Simulation summary

formula	symmetry	theory	energy relative to the composition-weighted average of Rb₄KNaAs₂ and Cs₄KNaAs₂ in their P6̄m2 forms [meV atom⁻¹]
Cs₃RbKNaAs₂	P3m1, No. 156	HSE	3.303
CsRb₃KNaAs₂	P3m1, No. 156	r²SCAN	3.623